Computed values

Crystal & Symmetry & System & Method & Remark & Result \\
\hline
tetragonal InGaSb$_2$ (100) [zincblende (110)]/cubic ScAuSn (110) heterojunction & - & - & r2SCAN+rVV10 with HSE06 band edges & - & ΔE$_v$ (InGaSb$_2$ relative to ScAuSn) -0.540 eV; ΔE$_c$ (InGaSb$_2$ relative to ScAuSn) -0.583 eV \\
monolayer HfNBr stacked on monolayer HfNI & - & - & r2SCAN+rVV10 with HSE06 band edges & - & ΔE$_c$ (HfNBr relative to HfNI) -0.186 eV \\
Pbcn Mo2C(010) on R-3c AlF3(01-12) & - & - & r2SCAN+rVV10 with HSE06 band edges & this method failed a lab check: a barrier's change between two metals on one substrate & n-type Schottky barrier height 3.36 eV; p-type Schottky barrier height 7.38 eV \\
Nb(110) on ZrO2-ended BaZrO3(001) (cubic perovskite structure) & - & - & r2SCAN+rVV10 & this method failed a lab check: a work of adhesion's change between two substrates & work of separation 1.70 J m-2; W$_{adh}$ (upper limit 2 × metal surface energy) 1.70 J m-2; wetting angle θ 108 degrees \\
hexagonal NdGa$_2$ (10$\bar{1}$2) deposited on hexagonal AcBr$_3$ (10$\bar{1}$1) & - & - & r2SCAN+rVV10 with HSE06 band edges & this method failed a lab check: a barrier's change between two metals on one substrate; 4f levels left out & n-type Schottky barrier height 1.10 eV; p-type Schottky barrier height 3.83 eV \\
tetragonal Ba$_2$ZnN$_2$ (001)/cubic Si (110) interface, fit 2 & - & - & r2SCAN+rVV10 & - & work of separation 0.909 J m-2; shortest distance across the interface 3.46 Å; interface dipole -3.07 eV \\
monolayer PtTeS stacked on monolayer HfSSe & - & - & r2SCAN+rVV10 with HSE06 band edges & this method failed a lab check: barrier for holes & ΔE$_v$ (HfSSe relative to PtTeS) 0.245 eV \\
TaN (10$\bar{1}$0) (P$\bar{6}$2m)/palmierite-type Ba$_3$V$_2$O$_8$ (0001) interface & - & - & r2SCAN+rVV10 & - & shortest distance across the interface 2.03 Å; interface dipole 3.19 eV \\
Pa-3 SrN2O6(100) on Fd-3m MgAl2O4(100) & - & - & r2SCAN+rVV10 with HSE06 band edges & - & ΔE$_v$ (SrN$_2$O$_6$ relative to MgAl$_2$O$_4$) -0.326 eV; ΔE$_c$ (SrN$_2$O$_6$ relative to MgAl$_2$O$_4$) -1.81 eV \\
Fm-3m YSe(100) on F-43m GaSb(110), fit 2 & - & - & r2SCAN+rVV10 with HSE06 band edges & this method failed a lab check: a barrier's change between two metals on one substrate & n-type Schottky barrier height 0.706 eV; p-type Schottky barrier height -0.0919 eV \\
In$_x$Al$_{1-x}$P (x = 0.875)–InP heterointerface, pseudomorphic on InP(110) & - & - & HSE06 + SOC & - & ΔE$_c$ (InP relative to In$_{0.875}$Al$_{0.125}$P) -0.128 eV; ΔE$_v$ (In$_{0.875}$Al$_{0.125}$P relative to InP) -0.0246 eV; calculated E$_g$(In$_{0.875}$Al$_{0.125}$P) 1.54 eV; calculated E$_g$(InP) 1.38 eV \\
Fm-3m Al(100) on Fddd RuAl2(001) & - & - & r2SCAN+rVV10 & this method failed a lab check: work of separation & work of separation 2.70 J m-2 \\
AlB2-type YSi$_2$ (10$\bar{1}$0) deposited on orthorhombic BaSiO$_3$ (001) & - & - & r2SCAN+rVV10 with HSE06 band edges & this method failed a lab check: a barrier's change between two metals on one substrate & n-type Schottky barrier height 1.96 eV; p-type Schottky barrier height 4.50 eV \\
Pa-3 MgTe2(100) on Aea2 Si2CN4(100) & - & - & r2SCAN+rVV10 with HSE06 band edges & - & ΔE$_v$ (MgTe$_2$ relative to Si$_2$CN$_4$) 1.74 eV; ΔE$_c$ (MgTe$_2$ relative to Si$_2$CN$_4$) -2.28 eV \\
NaCl-type NdSb (100)/rhombohedral CuInO$_2$ (01$\bar{1}$2) interface & - & - & r2SCAN+rVV10 & this method failed a lab check: work of separation & work of separation 1.03 J m-2 \\
orthorhombic YF$_3$ (010)/TiO$_2$ (110) (P4$_2$/mnm) heterojunction & - & - & r2SCAN+rVV10 with HSE06 band edges & - & ΔE$_v$ (YF$_3$ relative to TiO$_2$) -3.27 eV; ΔE$_c$ (YF$_3$ relative to TiO$_2$) 3.67 eV \\
tetragonal Ba$_4$As$_2$O (101)/rhombohedral InF$_3$ (0001) heterojunction & - & - & r2SCAN+rVV10 with HSE06 band edges & - & ΔE$_v$ (Ba$_4$As$_2$O relative to InF$_3$) 6.20 eV; ΔE$_c$ (Ba$_4$As$_2$O relative to InF$_3$) 0.893 eV \\
monolayer LaOCl stacked on monolayer HfS$_2$ & - & - & HSE06 with r2SCAN's spin-orbit shift & - & calculated E$_g$(HfS$_2$) 2.01 eV; calculated E$_g$(LaOCl) 5.90 eV \\
LaGa$_x$Sc$_{1-x}$O$_3$ (x = 0.25)–PbHfO$_3$ heterointerface, pseudomorphic on PbHfO$_3$(001) & - & - & a dielectric-dependent hybrid + SOC & this method failed a lab check: barrier for electrons & ΔE$_c$ (PbHfO$_3$ relative to LaGa$_{0.25}$Sc$_{0.75}$O$_3$) -1.96 eV \\
orthorhombic Bi2 S2 Se1 & No. 62 & (301)-oriented surface & r2SCAN+D4 & - & specific surface energy 0.30 J m-2 \\
monolayer HfSSe stacked on monolayer GaS & - & - & HSE06 with r2SCAN's spin-orbit shift & - & calculated E$_g$(GaS) 3.30 eV; calculated E$_g$(HfSSe) 1.41 eV \\
monoclinic Al$_2$O$_3$ (100)/cubic ZnS (110) interface & - & - & r2SCAN+rVV10 & - & work of separation 0.327 J m-2; shortest distance across the interface 2.36 Å; interface dipole 0.0536 eV \\
orthorhombic HfSi$_2$ (001)/orthorhombic YSi (111) interface & - & - & r2SCAN+rVV10 & - & work of separation 1.99 J m-2; shortest distance across the interface 2.31 Å; work function difference (HfSi$_2$ minus YSi) 0.634 eV \\
Ta$_3$Bi/a-Al$_2$O$_3$ gate stack & - & - & DFT (r2SCAN) & a learned potential made the glass & separated-electrode WF 4.21 eV; work of adhesion W$_{ad}$ for rigid separation 0.415 J m-2 \\